Simulation summary

compound & space group & case & method & remark & ionization energy [eV] & observed \\
\hline
Hg2SSe & P3m1 & (11-20) surface, 4.3 Å film & PBE & - & 5.4 & - \\
InGaSe2 & Pmn21 & sheet, 1 layer & r2SCAN+D4 & - & 6.2 & - \\
Bi2SSeTe & R3m & 2D sheet, 1-layer-thick film & HSE06@PBE & doubtful & 6.2 & - \\
trigonal Al$_2$GaP$_3$ & #156 & (11-20) surface plane, d$_{slab}$ = 9.7 Å & HSE06 & - & 6.1 & - \\
wurtzite CdS & P63mc & (11-20) surface, 10.3 Å film & HSE06@PBE & - & 6.7 & CdS (P63mc): ionisation energy 7.21 eV \\
trigonal AlGa$_2$Sb$_3$ & #156 & (11-20) surface plane, d$_{slab}$ = 8.8 Å & PBE & - & 4.6 & - \\
Al2NP & P3m1 & (11-20) surface, 7.0 Å film & PBE & - & 5.3 & - \\
rhombohedral ordered In$_{0.5}$Ga$_{0.5}$As$_{0.75}$Sb$_{0.25}$ & #160 & (11-20) surface plane, d$_{slab}$ = 6.4 Å & PBEsol & - & 4.9 & - \\
rhombohedral ordered AlTe$_{0.5}$Se$_{0.5}$ & #160 & two-dimensional crystal, 2 monolayers & r2SCAN+rVV10 & doubtful & 5.3 & - \\
BiSbTe3 & R3m & sheet, 2 layers & r2SCAN+D4 & doubtful & 4.9 & - \\
tetragonal AlNaSi & #129 & (100) surface plane, d$_{slab}$ = 4.1 Å & PBE+D3(BJ) & - & 3.4 & - \\
hexagonal yttrium oxide & #164 & (11-20) surface plane, d$_{slab}$ = 7.3 Å & HSE06@PBE & - & 5.6 & - \\
Al2PAs & R3m & (11-20) surface, 3.9 Å film & PBEsol & - & 5.8 & - \\
tetragonal ZrGeO$_4$ (zirconium germanate) & #88 & (001) surface plane, d$_{slab}$ = 10.5 Å & PBE & - & 7.5 & - \\
GeAsSe & Pnna & sheet, 1 layer & r2SCAN & - & 5.9 & - \\
Cd$_2$PCl & - & (11-20)-oriented slab, around 9 Å in thickness, indices relative to the ordered structure's axes, outermost P exchanged for Bi & HSE06@PBE & - & 5.1 & - \\